formula; system; theory; remark; result
C on O's site near the interface of amorphous SiO2 on amorphous InGaZnO4; 6.4 Å into the amorphous InGaZnO4 from interface 2; HISS; "one site in one model; the glass itself may hold the carrier; includes a wider rearrangement of the stack; an unsure charge correction; its depth differs with its charge; the same calculation in HSE06 missed its lab check"; transition level above valence band of amorphous InGaZnO4 (+6/+4) 2.78 eV
V_O + N near the interface of a-Al2O3 on a-InGaZnO4; within non-crystalline InGaZnO4, 6.6 Å from interface no. 2; TASK; "one site in one model; a metastable level in HSE06; the glass itself may hold the carrier; includes a wider rearrangement of the stack; the same calculation in HSE06 missed its lab check"; transition level above valence band of amorphous InGaZnO4 (0/-1) 0.52 eV
Ga substituting for Hf near the a-HfO2/a-InGaZnO4 interface; 1.7 Å from interface 2 in a-HfO2, coordinated by 6 O; HSE; "one site in one model; a metastable level; involves a charge at which the stack's own anions bond to each other; this method missed its lab check"; "transition level above valence band of amorphous InGaZnO4 (+1/0) 2.17 eV; transition level below conduction band of amorphous InGaZnO4 (+1/0) 0.45 eV; transition level above valence band of amorphous HfO2 (+1/0) 1.69 eV; transition level below conduction band of amorphous HfO2 (+1/0) 3.87 eV"